Calculated properties

Crystal & Symmetry & Case & Functional & V/N [Å3/atom] \\
\hline
RuCuAl2 & Cmme & +2.4% uniaxial strain along [100] & DFT (PBEsol) & 13.3 \\